Calculated properties

r2SCAN+D3(BJ)-ATM gives Ti4AlGeN2 [P-6m2] an E_form of -1.3 eV/atom.